PdTa8 (100) in I4/mmm, 9.6-Å-thick slab by HISS -> vacuum work function 3.73 eV
Zr2Mo2C3 in R3m, (11-20) surface, 6.3 Å film by GGA-PBEsol -> vacuum work function 3.47 eV
NiMoTiHf, slab model of the (110) surface, ~9 Å thick, outermost Ni replaced by Fe by GGA-PBEsol -> vacuum work function 4.51 eV
FePd2Ni6 in C2/m, (010) surface, 5.3 Å film by r²SCAN -> vacuum work function 4.73 eV
ordered TaW0.5Mo0.5P2 (11-20) in P-6m2, 6.5-Å-thick slab by GGA-PBEsol -> vacuum work function 4.39 eV
Al4PtSi (10-10) in R-3m, 6.1-Å-thick slab by r²SCAN -> vacuum work function 4.38 eV
InAuZr (110) in F-43m, 6.8-Å-thick slab by optB88-vdW -> vacuum work function 4.39 eV
MnP-type VS (010), 9.5-Å-thick slab by GGA-PBEsol -> vacuum work function 4.32 eV
LaRhSi2 in P21/m, (010) surface, 8.2 Å film by optB88-vdW -> vacuum work function 3.84 eV
Ru2MoNb3, slab model of the (010) surface, t_film ≈ 13 Å, surface ∥ parent {110}_cubic, outermost Ru → Ni by GGA-PBEsol -> vacuum work function 4.05 eV
RuB, slab model of the (10-10) surface, ~12 Å thick, outermost B replaced by Ga by MS0 -> vacuum work function 4.19 eV
VPd in Pnma, (110) surface, 7.9 Å film by HSE -> vacuum work function 4.14 eV